Simulation summary

| crystal | system | theory | remark | ε(-2/-3) − E$_{VBM}$, 4H-SiC [eV] | energy of the 4H-SiC CBM above the -2/-3 transition level [eV] | thermodynamic charge-state transition energy (-2/-3) measured from the valence band top of amorphous SiO$_2$ [eV] | conduction band minimum of amorphous SiO$_2$ minus the (-2/-3) charge transition level [eV] |
|---|---|---|---|---|---|---|---|
| C vacancy near the interface of SiO2 on 4H-SiC(11-20) | 0.8 Å into the 4H-SiC from interface 2, at a site bonded to 1 O + 3 Si | hybrid DFT (HSE06) | one site in one model; a metastable level; a charge may be bound only by the small cell; an unsure charge correction; this method missed its lab check | 0.88 | 2.25 | 2.99 | 4.48 |